Relaxed structures from a DFT study of the reaction Al(CH3)2Cl* → Al(CH3)2* + Cl* on Al-terminated γ-TiAl(110) precovered with 8.8 CH3 per nm²

They can include metastable forms and reference structures, such as a clean host or a free molecule. Learned potentials proposed many of the starting structures, and made any amorphous part.

A slab (Al48C12H36Ti36), relaxed in rev-vdW-DF2 with the first 48 atoms held:
132
Lattice="12.1905 0 0 -4.0635 11.2331 0 0 0 25" pbc="T T F"
Al 0 1.404 6
Al 4.064 1.404 6
Al 8.127 1.404 6
Al 0 4.212 6
Al 4.064 4.212 6
Al 8.127 4.212 6
Al 0 7.021 6
Al 4.064 7.021 6
Al 8.127 7.021 6
Al 0 9.829 6
Al 4.064 9.829 6
Al 8.127 9.829 6
Ti 2.032 0 7.404
Ti 6.095 0 7.404
Ti 10.159 0 7.404
Ti 2.032 2.808 7.404
Ti 6.095 2.808 7.404
Ti 10.159 2.808 7.404
Ti -2.032 5.617 7.404
Ti 2.032 5.617 7.404
Ti 6.095 5.617 7.404
Ti -2.032 8.425 7.404
Ti 2.032 8.425 7.404
Ti 6.095 8.425 7.404
Al 0 1.404 8.808
Al 4.064 1.404 8.808
Al 8.127 1.404 8.808
Al 0 4.212 8.808
Al 4.064 4.212 8.808
Al 8.127 4.212 8.808
Al 0 7.021 8.808
Al 4.064 7.021 8.808
Al 8.127 7.021 8.808
Al 0 9.829 8.808
Al 4.064 9.829 8.808
Al 8.127 9.829 8.808
Ti 2.032 0 10.212
Ti 6.095 0 10.212
Ti 10.159 0 10.212
Ti 2.032 2.808 10.212
Ti 6.095 2.808 10.212
Ti 10.159 2.808 10.212
Ti -2.032 5.617 10.212
Ti 2.032 5.617 10.212
Ti 6.095 5.617 10.212
Ti -2.032 8.425 10.212
Ti 2.032 8.425 10.212
Ti 6.095 8.425 10.212
Al -0.017 1.416 11.549
Al 4.103 4.221 11.608
Al 8.127 4.197 11.605
Al 4.081 7.01 11.589
Al 8.131 7.015 11.567
Al 4.06 9.811 11.599
Al 8.114 9.859 11.616
Al 4.079 1.407 11.667
Al 8.122 1.394 11.654
Al -0.018 4.216 11.654
Al -0.024 7.031 11.669
Al 0.011 9.808 11.685
Ti 2.037 2.801 13.043
Ti 1.976 5.635 12.976
Ti 10.086 5.608 12.986
Ti -2.087 8.441 12.95
Ti 2.044 8.392 13.042
Ti 6.145 8.405 12.992
Ti 2.028 0.036 13.058
Ti 10.125 0.014 13.054
Ti 10.078 2.826 13.084
Ti 6.171 2.856 13.104
Ti 6.241 5.571 13.109
Ti 2.058 11.17 13.082
Al -0.037 1.437 14.101
Al 3.848 4.313 14.221
Al 4.171 7.016 14.204
Al 8.095 7.084 14.27
Al 4.242 9.725 14.294
Al 0.001 4.282 14.522
Al 8.119 9.814 14.545
Al -0.444 9.833 14.628
Al 4.439 1.409 14.675
H -1.328 7.861 14.711
Al 7.659 1.358 14.799
Al 8.394 4.306 14.78
H -1.474 6.058 14.827
C -2.103 7.025 14.835
H 9.769 0.421 15.022
H 2.356 0.493 14.995
C 10.397 1.382 15.019
C 1.722 1.47 14.999
H 9.744 2.336 15.043
H 2.355 2.427 15.009
H 5.634 3.305 15.007
C 6.287 4.26 15.035
H 1.67 8.733 14.984
C 2.324 9.686 14.984
H 1.685 10.652 15.011
H 5.685 5.245 15.064
Al 1.804 6.275 15.412
H -2.325 7.103 15.915
H 10.754 1.37 16.065
H 1.391 1.453 16.054
H 6.553 4.207 16.107
H 2.625 9.672 16.05
C 0.017 3.968 16.539
C -0.348 9.454 16.593
C 8.032 9.979 16.554
C 4.252 1.744 16.659
C 8.792 4.648 16.739
C 7.772 1.072 16.784
H -0.221 8.382 16.808
H 3.692 2.671 16.877
H -0.704 3.196 16.855
H 1.018 3.654 16.883
H 9.808 5.038 16.884
H 6.976 9.997 16.875
H 8.5 9.106 17.041
H -1.315 9.757 17.029
H -3.664 10.873 16.97
H 6.978 0.373 17.094
H 8.729 0.65 17.128
H 5.247 1.858 17.114
H -0.243 4.871 17.115
H 0.444 9.994 17.132
H 3.742 0.926 17.189
H 8.09 5.394 17.159
C 2.02 6.636 17.347
H 7.606 2 17.353
H 8.711 3.745 17.366
H 2.621 7.544 17.523
H 2.545 5.795 17.828
H 1.06 6.766 17.869
